Calculated properties

PBEsol (partly with r2SCAN force constants) + T-matrix and Boltzmann transport run on 4H-SiC, Ir replacing Si, 4H, hex. Si site, net charge +1, excl. free-carrier scattering, orientation avg. (remark: the same calculation in r2SCAN missed its lab check on dopants that give free carriers; the defect's scattering is probably a little low; from a small supercell, whose images affect the defect strongly; the force constants are rough) finished: defect density threshold for 10% suppression of κph at T = 300 K = 1.1e+18 cm⁻³, defect density threshold for 50% suppression of κph at T = 300 K = 3.1e+19 cm⁻³